Simulation summary

[G0W0@ωB97X-D3(BJ)//ωB97X-D3(BJ)] gaseous P(O)H, name: hydridooxophosphorus (remark: not checked against measurements): BE of occupied level 5 (levels counted from the highest, degeneracies grouped) = 31.1 eV
[G0W0@ωB97X-D3(BJ)//ωB97X-D3(BJ)] gaseous BH3(CO), name: carbonyltrihydridoboron (remark: not checked against measurements): BE of occupied level 5 (levels counted from the highest, degeneracies grouped) = 21.5 eV, BE of occupied level 6 (levels counted from the highest, degeneracies grouped) = 36.8 eV